DFT results

Crystal  System  Theory  Remark  Result
pre-fluorinated wurtzite ZnO(101̄0) (rearranged, F-bearing) that has lost 1.5 O/nm² and gained 2 F in place of each lost atom  reaction O(surface) + 2 HF(g) → 2 F(surface) + H2O(g), surface area of 1.34 nm² per cell  rev-vdW-DF2//r2SCAN+rVV10  not checked against measurements; a rebuilt layer, which a real surface needn't reach  integral reaction energy at this coverage, averaged from zero coverage -0.55 eV; avg. reaction energy, initial coverage 0.7 nm⁻², final coverage as stated -0.49 eV
initially bare rutile GeO2(110), after replacing 0.9 O per nm² by S  reaction O(surface) + 1/2 S2(g) → S(surface) + 1/2 O2(g), surface area of 1.07 nm² per cell  RPBE//r2SCAN+rVV10  not checked against measurements; sensitive to the slab's thickness  integral reaction energy at this coverage, averaged from zero coverage 1.72 eV
GaN(101̄0), initially unterminated, after 1.0 N/nm² were exchanged for 3 Br each  reaction N(surface) + 3 HBr(g) → 3 Br(surface) + NH3(g), surface area of 0.99 nm² per cell  RPBE//r2SCAN+rVV10  not checked against measurements  integral reaction energy at this coverage, averaged from zero coverage -3.46 eV
O-adsorbed GaAs(110) (θ = 26.6 O/nm², initially adsorbate-free surface)  reaction O(g) → O(surface), surface area of 1.35 nm² per cell  rev-vdW-DF2//r2SCAN+rVV10  r2SCAN+rVV10 missed its lab check on metals; a rebuilt layer, which a real surface needn't reach  integral reaction energy at this coverage, averaged from zero coverage -5.44 eV
rearranged form of bare C54-TiSi2(001), after adsorbing 7.7 F per nm²  reaction 1/2 F2(g) → F(surface), 1.57 nm² cell  RPBE//r2SCAN+rVV10  not checked against measurements; a rebuilt layer, which a real surface needn't reach  integral reaction energy at this coverage, averaged from zero coverage -3.87 eV; avg. reaction energy, initial coverage 5.1 nm⁻², final coverage as stated -3.25 eV
I-covered Ir(100) at a coverage of 0.9 I atoms/nm², starting from the clean surface  reaction HI(g) → I(surface) + 1/2 H2(g), surface area of 1.18 nm² per cell  RPBE//r2SCAN+rVV10  r2SCAN+rVV10 missed its lab check  integral reaction energy at this coverage, averaged from zero coverage -1.76 eV
rearranged form of fluorinated hexagonal La2O3(0001), with F, after replacing 3.3 O per nm² by 2 F each  reaction O(surface) + 2 HF(g) → 2 F(surface) + H2O(g), 1.20 nm² cell  r2SCAN+rVV10  not checked against measurements; a rebuilt layer, which a real surface needn't reach; the slab may be too thin  integral reaction energy at this coverage, averaged from zero coverage -2.44 eV; avg. reaction energy, initial coverage 2.5 nm⁻², final coverage as stated -2.67 eV
initially bare Mo(211), after adsorbing 8.3 N per nm²  reaction NH3(g) → N(surface) + 3/2 H2(g), 0.97 nm² cell  r2SCAN+rVV10  this method missed its lab check; a rebuilt layer, which a real surface needn't reach; r2SCAN+rVV10's magnetism here may be an artefact  integral reaction energy at this coverage, averaged from zero coverage -0.71 eV
Br-covered Ru(101̄0) at a coverage of 4.4 Br atoms/nm², starting from the clean surface  reaction 1/2 Br2(g) → Br(surface), surface area of 0.92 nm² per cell  r2SCAN+rVV10  this method missed its lab check; r2SCAN+rVV10's magnetism here may be an artefact  integral reaction energy at this coverage, averaged from zero coverage -2.75 eV; avg. reaction energy, initial coverage 2.2 nm⁻², final coverage as stated -2.78 eV
HfO₂ (001) facet (monoclinic, aminated, bridging NH₂ density 3.8 nm⁻², bridging OH density 3.8 nm⁻²) after an areal HF uptake of 7.6 nm⁻²  reaction HF(g) → HF(surface, split or whole), surface area of 1.05 nm² per cell  rev-vdW-DF2//r2SCAN+rVV10  not checked against measurements; a rebuilt layer, which a real surface needn't reach; the starting surface has a lower form  integral reaction energy at this coverage, averaged from zero coverage -1.63 eV; avg. reaction energy, initial coverage 5.7 nm⁻², final coverage as stated -1.32 eV
F-adsorbed ZrN(100) (θ = 1.2 F/nm², initially adsorbate-free surface)  reaction 1/2 F2(g) → F(surface), surface area of 0.84 nm² per cell  r2SCAN+rVV10  not checked against measurements  integral reaction energy at this coverage, averaged from zero coverage -5.27 eV
N-covered Rh(111) at a coverage of 8.0 N atoms/nm², starting from the clean surface  reaction N(g) → N(surface), surface area of 0.75 nm² per cell  r2SCAN+rVV10  this method missed its lab check; r2SCAN+rVV10's magnetism here may be an artefact  integral reaction energy at this coverage, averaged from zero coverage -4.89 eV
reconstructed clean β-Si₃N₄(0001) surface after adsorption of 5.3 Cl/nm²  reaction 1/2 Cl2(g) → Cl(surface), surface area of 1.50 nm² per cell  r2SCAN+rVV10  not checked against measurements; a rebuilt layer, which a real surface needn't reach; its edge-sharing tetrahedra may be unusually reactive  integral reaction energy at this coverage, averaged from zero coverage -2.43 eV; avg. reaction energy, initial coverage 4.0 nm⁻², final coverage as stated -2.17 eV
rearranged form of bare monoclinic ZrO2(001), after replacing 8.4 O per nm² by 2 F each  reaction O(surface) + F2(g) → 2 F(surface) + 1/2 O2(g), 1.07 nm² cell  r2SCAN+rVV10  not checked against measurements; a rebuilt layer, which a real surface needn't reach  integral reaction energy at this coverage, averaged from zero coverage -5.27 eV
Cl-covered Ta(110) at a coverage of 4.3 Cl atoms/nm², starting from the clean surface  reaction Cl(g) → Cl(surface), surface area of 0.92 nm² per cell  RPBE//r2SCAN+rVV10  r2SCAN+rVV10 missed its lab check  integral reaction energy at this coverage, averaged from zero coverage -4.17 eV
Ge(111) terminated with 1 ML H (one per top Ge atom) and loaded with 4.8 HCl/nm²  reaction HCl(g) → HCl(surface, split or whole), surface area of 1.25 nm² per cell  rev-vdW-DF2//r2SCAN+rVV10  r2SCAN+rVV10 missed its lab check on metals; a rebuilt layer, which a real surface needn't reach  integral reaction energy at this coverage, averaged from zero coverage -0.24 eV; avg. reaction energy, initial coverage 3.2 nm⁻², final coverage as stated -0.23 eV